Simulation summary

| formula | space group | system | functional | remark | cell volume per atom [A^3/atom] |
|---|---|---|---|---|---|
| Hf1 O3 Sn1 | Pm-3m, no. 221 | at 6 GPa | PET-OMAD-S (machine-learned potential) | - | 13 |
| Mo1 Se4 W1 | P-6m2, no. 187 | - | GFN1-xTB (tight binding) | doubtful: it relaxed to a cell whose proportions differ from the given one's by over 8% | 19 |